Simulation summary

compound & system & functional & remark & transition state (TS) energy with the non-interacting neutral passivated defect and H2 gas molecule as the reference [eV] \\
\hline
a Si dangling bond (backed by three N) near the interface of Si3N4 on the polar faces of GaN & 5.1 Å into the amorphous Si3N4 from interface 2, the N face, (000-1), of GaN against Si3N4, total charge 0, reaction: Si-H + H′2 → Si-H′ + HH′ & RPBE & one path at one site in one model; a route with other bond changes is lower; not checked against measurements & 3.22 \\
2Al+1Ga-backed N dangling-bond trap near Si3N4 on polar-face Al0.25Ga0.75N & 0.8 Å into the Al0.25Ga0.75N from interface 2, the N face, (000-1), of Al0.25Ga0.75N against Si3N4, total charge 0, reaction: N-H + H′2 → N-H′ + HH′ & DFT-HSE06 & one path at one site in one model; an end point may not be fully relaxed; more than one step, with one saddle converged; not checked against measurements & 1.34 \\
a Ge dangling bond (backed by two Ge and one O) near the interface of GeO2 on Ge(001) & 0.9 Å into the Ge from interface 1, total charge 0, reaction: Ge-H + H′2 → Ge-H′ + HH′ & RPBE & one path at one site in one model; an end point may not be fully relaxed; more than one step, with one saddle converged; not checked against measurements & 3.06 \\
N dangling bond bonded to three Ga, close to the interface of SiO2 on polar GaN faces & 1.0 Å into the GaN from interface 2, the N face, (000-1), of GaN against SiO2, total charge 0, reaction: among the atoms of N-H + H′2, a step that breaks H-H and forms N-H and Si-H & RPBE & one path at one site in one model; a more direct path may be much lower; not checked against measurements & 2.68 \\
a Si dangling bond (backed by two Si and one O) near the interface of HfO2 on Si(001) & 0.6 Å into the Si from interface 2, the lower (001) face of Si against HfO2, total charge 0, reaction: Si-H + H′2 → Si-H′ + HH′ & HISS & one path at one site in one model; the same calculation in HSE06 missed its lab check & 2.33 \\
Si3≡Si• dangling bond near the Al2O3/Si(001) interface & 0.9 Å into the Si from interface 1, the upper (001) face of Si against Al2O3, total charge 0, reaction: Si-H + H′2 → Si-H′ + HH′ & DFT-r2SCAN & one path at one site in one model; more than one step, with one saddle converged; the same calculation in HSE06 missed its lab check & 1.94 \\
N dangling bond (backed by two Si) near the interface of Si2N2O on Si(001) & 4.6 Å into the amorphous Si2N2O from interface 1, total charge 0, reaction: N-H + H′2 → N-H′ + HH′ & r2SCAN+rVV10 & one path at one site in one model; more than one step, with one saddle converged; not checked against measurements & 1.98 \\